Computed values

Task: estimate the PBEsol result for Au on In's site in zinc-blende InAs (F-43m) (neutral, 2 unpaired electrons) (remark: from a small supercell, whose images affect the defect strongly).
Answer: distance between Au and its 4 nearest As neighbours 2.52 Å